Calculated properties

Q: What does r²SCAN with HSE06 band edges give for the Sc2Pt/InAlAs2(001) interface (remark: this method failed its lab check)?
A: The electron barrier is 0.32 eV and the hole barrier is 1.04 eV.

Task: estimate the r²SCAN+rVV10 result for a cubic GeTe(100)/AlP(110) junction.
Answer: work of separation 0.71 J/m², shortest distance across 2.43 Å and interface dipole -0.41 eV

Q: What does r²SCAN+rVV10 give for an Os(0001)/W2C(010) junction?
A: The work of separation is 5.72 J/m², the shortest distance across is 2.11 Å and the contact potential is 0.80 eV.

Task: estimate the r²SCAN+rVV10 with HSE06 band edges result for Ta2O5(111) grown on Sr2Si(100).
Answer: valence offset (film less substrate) -3.37 eV and conduction offset (film less substrate) 0.53 eV

Task: estimate the dielectric-dependent PBE0 result for a film of a-HfO1.71N0.19 on Si (remark: a learned potential made the glass; this method failed its lab check).
Answer: calculated insulator gap 5.297 eV

Q: What does r²SCAN give for a crystalline Hf3WN4 gate on a-ZrO2, interfacial oxygen 4.5 nm⁻² (remark: a learned potential made the glass; this method failed its lab check)?
A: The effective work function is 3.959 eV.

Q: What does r²SCAN+rVV10 give for I-42m Zr3GeO8(101) on Fm-3m Ag(111) (remark: an idealized interface; this method failed its lab check)?
A: The inverse interface capacitance with relaxed ions is 1.5 m²/F and the added equivalent oxide thickness with relaxed ions is 0.5 Å.

Task: estimate the r²SCAN+rVV10 with HSE06 band edges result for Ru(0001)/single-layer MoSi2N4 (remark: this method failed a lab check: a barrier's change between two contacts, against spectra).
Answer: electron barrier 0.324 eV and hole barrier 2.053 eV

Task: estimate the r²SCAN+rVV10 with HSE06 band edges result for the IrO2(100)/InAs(110) interface (remark: this method failed a lab check: a barrier's change between two metals on one substrate).
Answer: electron barrier -0.20 eV and hole barrier 0.49 eV

Q: What does dielectric-dependent PBE0 give for a film of a-LaO1.09N0.27 on single-layer WS2 (remark: a learned potential made the glass; this method failed its lab check)?
A: The calculated insulator gap is 3.208 eV.

Q: What does r²SCAN+rVV10 give for a Bi2In4S9(101)/RbDyS2(0001) junction?
A: The work of separation is 0.80 J/m², the shortest distance across is 2.85 Å and the interface dipole is 2.64 eV.

Task: estimate the a dielectric-dependent hybrid+SOC result for the KxNa1−xNbO3 (x = 0.5)–LaxY1−xScO3 (x = 0.5) heterointerface on a (001) K0.5Na0.5NbO3 substrate.
Answer: hole barrier from the first layer into the second 0.067 eV, calculated first layer's gap 3.067 eV and calculated second layer's gap 6.356 eV